DFT results

monoclinic C7H11MnN2O4P in P2_1, No. 4 / r²SCAN+rVV10 / field gradient Vzz (Mn) 4.29 ×10²¹ V/m² / field gradient's asymmetry (Mn) 0.25 / quadrupole coupling size (Mn) 34.2 MHz / highest NQR line (Mn) 10.2 MHz / field gradient Vzz (P) 0.48 ×10²¹ V/m² / field gradient's asymmetry (P) 0.46
monoclinic C16H14CaN2O4 in C2/c, No. 15 / r²SCAN+rVV10 shifted to the HSE06 gap / refractive index at 589 nm (at 16° from a) 1.58 / refractive index at 589 nm (along b) 1.91 / refractive index at 589 nm (at 30° from c) 2.15
orthorhombic ordered Rb0.5Li0.5PmSe2 in Cmcm, No. 63 / r²SCAN+rVV10 shifted to the HSE06 gap / refractive index at 589 nm (along a) 2.63 / refractive index at 589 nm (along b) 2.53 / refractive index at 589 nm (along c) 2.56
orthorhombic CsBaMnO4 in Pnma, No. 62 / r²SCAN+U shifted to the HSE06 gap / refractive index at long wavelengths 1.92 / electronic permittivity 3.68 / refractive index at 589 nm 1.97 / birefringence at long wavelengths 0.009 / birefringence at 589 nm 0.014 / Abbe number 22